Al diffusion along the Σ5(210)[001] STGB in fcc Ir by RPBE (remark: the same calculation in r2SCAN missed its lab check) → ΔE for moving the solute from its most stable bulk Ir site to the segregation site (negative = downhill) -0.39 eV